Simulation summary

Task: estimate the GGA-PBE result for the (010) PtPdSi2 surface (space group Pmc21) (film thickness 6.1 Å).
Answer: density of states within about 0.2 eV of the Fermi energy 0.459 states/eV per atom

When Ni3Fe (Pm-3m) is measured, the ordered moment is 3.1 μB (single crystal, for Fe, 300 K, atomically ordered, neutron scattering).
Q: What does GGA-PBE give for L12 Ni3Fe?
A: The density of states within about 0.2 eV of the Fermi energy is 0.738 states/eV per atom, the Fermi-surface average of vF is 2.995 10⁵ m/s, the spin polarisation in the vicinity of the Fermi level is -58.00 % and the highest spin magnetic moment among all atomic sites is 2.849 μ_B.

Task: estimate the GGA-PBEsol result for the (110) RuCoSi4 surface (space group C2/m) (film thickness 3.6 Å).
Answer: density of states within about 0.2 eV of the Fermi energy 0.669 states/eV per atom

Task: estimate the rev-vdW-DF2 result for the (001) surface of rock-salt ZrN (space group Fm-3m) (6.8 Å film).
Answer: density of states within about 0.2 eV of the Fermi energy 0.369 states/eV per atom

Q: What does WC give for rock salt LaAs (remark: doubtful)?
A: The density of states within about 0.2 eV of the Fermi energy is 0.113 states/eV per atom.

Task: estimate the GGA-PBE result for the (010) Ta4WC5 surface (space group Immm) (film thickness 6.6 Å).
Answer: density of states within about 0.2 eV of the Fermi energy 0.439 states/eV per atom

Q: What does r²SCAN give for a slab cut parallel to the (10-10) plane of NaHg2 (~14 Å thick, outermost Hg replaced by In)?
A: The density of states within about 0.2 eV of the Fermi energy is 0.460 states/eV per atom.

Q: What does GGA-PBEsol give for Si5CGe4 (space group R3m)?
A: The density of states within about 0.2 eV of the Fermi energy is 0.086 states/eV per atom.